DFT results

mBEEF gives YTlSeTe(11-20) (P-6m2) (film thickness 6.3 Å) an EA of 3.0 eV.

r²SCAN+rVV10 gives Hf2Ni3CuAl2 (P3m1) a formation energy from the elements of -0.6 eV per atom.

r2SCAN predicts that NiCr2S4(001) (C2/m) (film thickness 10.3 Å) (remark: doubtful) has a surface formation energy of 1.5 J m⁻².

revTPSS predicts that a neutral Zn self-interstitial in Zn3Al2Te6 (R3) (vs. pure elements, 33 atoms/cell) (remark: doubtful: it includes the strain energy of another functional's geometry) has an energy of formation of 1.2 eV.

SevenNet-0 (machine-learned potential) predicts that a neutral Na vacancy in NaGaAs (C2/m) (vs. pure elements, 36 atoms/cell) has an energy of formation of 1.0 eV.

LDA predicts that Au substituting for W in WGe2 (I4/mmm) (1 in 9) (remark: doubtful: it includes the strain energy of another functional's geometry) has an energy of substitution of 2.1 eV.

optB88-vdW predicts that S substituting for Se (site 3 of 6) in Hf2Se3 (Cc) (sublattice concentration 1/24) (remark: doubtful: it includes the strain energy of another functional's geometry) has an energy of substitution of -0.9 eV.

LDA gives ordered MgIn0.8Al0.2(110) (P4/mmm) (film thickness 4.5 Å) (remark: doubtful) a density of states N(E) averaged over approximately E_F ± 0.2 eV of 0.549 states/eV per atom.